DFT results

r²SCAN on HSE06 geometries predicts that substitutional bismuth on the zinc site (BiZn) in ZnO (q = +2, S = 1/2, approximately C_3v symmetry) has a net spin on all the Bi atoms of 0.13 electrons, a net spin on all the O atoms of 0.79 electrons and a net spin on all the Zn atoms of 0.07 electrons.